Calculated properties

Compound  Symmetry  Case  Functional  Result
rhombohedral Mo3V2  #166  -  r2SCAN  crystallographic density D_x 8.86 g/cm³; energy relative to competing phases -4 meV/atom; cohesive energy per atom 5.38 eV atom⁻¹; DOS(E_F) 0.57 per eV per atom
tetragonal SnAlAuTe4  #82  -  r2SCAN  incompressibility 29 GPa
hexagonal WZnN2  #194  -  r2SCAN  r2SCAN phonon thermal conductivity in the a direction at room temperature from Boltzmann transport theory 22.28 W/m·K; BTE-calculated b-direction phonon thermal conductivity κ_ph at room temperature in r2SCAN 22.28 W/m·K; c-axis phonon thermal conductivity κ_ph at room temperature (Boltzmann transport equation, r²SCAN meta-GGA) 6.91 W/m·K; mean free path above which phonons carry half of the heat at room temperature (Boltzmann transport, r²SCAN) 20.3 nm; isotopically pure average lattice thermal conductivity at room temperature (r2SCAN, BTE) 18.24 W/m·K; Γ_4ph/Γ_total of heat-carrying phonons at room temperature (r2SCAN, BTE) 20.3 %
CsBiSb  Fmmm  -  HSE06  calculated bandgap energy 0.9 eV
trigonal Hf3ScNi3TlTe8  #156  -  r2SCAN  atomic volume 31 A^3/atom
orthorhombic GaInHgTe4  #19  -  r2SCAN+rVV10  atomic volume 33 A^3/atom
tetragonal PtBe2O3  #131  -  r2SCAN  crystallographic density D_x 8.25 g/cm³; cohesive energy per atom 5.65 eV atom⁻¹
monoclinic CeLa2CaN4  #12  temperature: 600, bands: hse06, carriers: electrons, doping: 19  AMSET without the carriers' screening of phonons (r2SCAN's bands fitted to HSE06's, with spin-orbit coupling)  electron mobility at 600 K (AMSET) 20 cm²/(V s); AMSET electron mobility along the second-best axis at 600 K 19 cm²/(V s); fraction of electron scattering due to polar phonons in the pure crystal at 600 K 97 %; inverse electron lifetime due to polar phonons in the impurity-free crystal at 600 K 169.7 per ps; electron mobility at n = 10¹⁹ cm⁻³ and 600 K (AMSET) 19 cm²/(V s); σ (AMSET, n_e = 10¹⁹ cm⁻³, T = 600 K) 31 S/cm
tetragonal GaIn3N4  #121  temperature: 300  r2SCAN  c-axis phonon thermal conductivity κ_ph at room temperature (Boltzmann transport equation, r²SCAN meta-GGA) 58.54 W/m·K
BaAgBiSe3  P21/m  -  r2SCAN+rVV10 with the gap of HSE06, with independent particles  thin-film extinction coefficient (k) at λ = 193 nm 1.76; index of refraction of the film at 193 nm 1.34
fct PtCo  -  -  r2SCAN  formation energy per atom -0.1 eV atom⁻¹
tetragonal CoZnS2  #115  -  HSE06  calculated direct gap E_g^dir 3.40 eV